First-principles data

According to PET-MAD-S 1.6 (machine-learned potential), Li₂GeN₂ (#139) has a lowest zone-center optical phonon frequency (negative if imaginary) of 187.1 cm⁻¹.
According to DFT (PBEsol), anatase TiO₂ (#141) has a lattice constant a of 3.773 Å, a unit-cell parameter c of 9.563 Å, a calculated density of 3.896 g cm⁻³, a mean nearest-neighbour (NN) spacing of 1.930 Å and a mean bond length at the Ti site for 6-fold coordination of 1.948 Å. Experiment gives it a = 3.789, c = 9.537 Å (anatase) and a density of 3.9 g/cm³ (anatase, specific gravity).